First-principles data

According to PBEsol, NaLi3Sr2Se4 (Cm) has a mean electron mass of 0.24 electron masses.
At the PBEsol level, In5Sb3Te3 (Pmm2) shows an energy of formation of -0.1 eV per atom.